Calculated properties

vdW-DF2 gives cubic Pt₃Pb intermetallic (#221) (using the Pt₃Al cell parameters) (remark: without LO-TO splitting) a top zone-centre optical mode of 192 cm⁻¹.
HISS predicts that tetragonal Hf₅Mg intermetallic (#123) has an atomic volume of 22.8 Å^3/atom.
QSGW predicts that rhombohedral N₂SiZn (#160) has a calculated band gap of 2.98 eV.
DD-r2SCANH gives monoclinic beryllium zinc selenide (Be₂ZnSe₃) (#9) ((001)-plane biaxial strain: +3.6%, cell clamped out of plane) a calculated direct band gap of 4.057 eV.
PBEsol+U gives zinc oxide (ZnO) (-2% biaxial strain parallel to (101̄0)) a calculated band gap of 1.97 eV. Experimentally, unstrained ZnO (wurtzite, P63mc) has a band gap of 3.4 eV (300 K).
DFT-HSE06 gives MgScPtAu (F-43m) a calculated band gap of 0.00 eV.
DFT-HSE06 gives monoclinic calcium magnesium nitride (Ca₂MgN₂) (#12) a calculated band gap of 1.15 eV.
PET-MAD-S 1.6 (machine-learned potential) gives tetragonal rubidium lithium iridium chloride (Rb₂LiIrCl₆) (#87) (remark: doubtful) a c44 of 18.73 GPa, a Poisson's ratio (Hill) of 0.265, an aggregate compressional wave velocity VP of 3.521 km/s, a S-wave velocity of the polycrystalline material of 1.991 km/s and an elastic Debye temperature θD of 227.7 K.
BLYP gives cubic SrCaPtZn intermetallic (#216) an atomic volume of 25.9 Å^3/atom.
DFT-HSE06 gives tetragonal lithium gallium iodide (Li₃GaI₄) (#139) a calculated band gap of 2.20 eV.
rigid-ion Morse (force field) predicts that trigonal barium strontium titanium oxide (Ba₂SrTi₃O₉) (#156) (remark: doubtful) has a c44 of 76.98 GPa, a Poisson's ratio (Hill) of 0.270, an aggregate compressional wave velocity VP of 7.044 km/s, a S-wave velocity of the polycrystalline material of 3.956 km/s and an elastic Debye temperature θD of 563.6 K.
DFT-r2SCAN gives cubic scandium platinum arsenide (ScPtAs) (#216) a formation enthalpy of -1.26 eV atom⁻¹.
DFT-PBEsol gives ScAgO2 (P63/mmc) a unit-cell edge length a of 3.189 angstrom, a c of 12.29 angstrom, a mass per unit volume of 5.668 g/cm3, a mean nearest-neighbor separation of 2.068 angstrom, a shortest center-to-vertex distance in the O coordination polyhedron of 2.056 angstrom and a longest O–neighbour distance in the first coordination sphere of 2.104 angstrom.
DFT-r2SCAN predicts that elpasolite Cs₂CuF₆K (-0.8% biaxial strain parallel to (111)) has a maximum atom-resolved spin moment of 1.228 μ_B, a strain energy per atom of 0.464 meV atom⁻¹ and an average of the two in-plane principal stresses (tension taken as positive) of -0.522 GPa.
DFT-PBEsol predicts that tetragonal GeMgN₂ (#122) (at 3 GPa) (remark: without LO-TO splitting) has a top zone-centre optical mode of 752 cm⁻¹.
DFT-r2SCAN gives orthorhombic AlAsIn₃P₃ (#38) (-2.4% biaxial strain parallel to (010)) a longest Al–neighbour distance in the first coordination sphere of 2.450 angstrom and an out-of-plane strain ε⊥ for the (010) orientation of 1.761 %.